First-principles data

According to MACE-MPA-0 (machine-learned potential), the magnesium zinc oxide Mg3ZnO4 in Pm-3m has a V/N of 9.8 A^3/atom.

At the DFT (PBE) level, Hf2Si2PI in P4mm shows a V/N of 20.1 A^3/atom.

At the SevenNet-l3i5 (machine-learned potential) level, Mg2AgAu in P4/mmm shows a V/N of 18.3 A^3/atom.

According to DFT (PBE), Ge2Sb2Te5 in Cm has a V/N of 32.5 A^3/atom.

At the DFT (PBE) level, delafossite PtCoO2 shows a V/N of 10.5 A^3/atom.

According to rev-vdW-DF2, the bismuth lead phosphide BiPbP12 in P-1 has a V/N of 20.6 A^3/atom.

According to PBE+D3(BJ), the hafnium vanadium selenide Hf3VSe8 in C2/m (remark: doubtful) has a V/N of 22.7 A^3/atom.

According to rigid-ion Morse (force field), the barium strontium oxide BaSrO2 in P4/mmm has a V/N of 19.0 A^3/atom.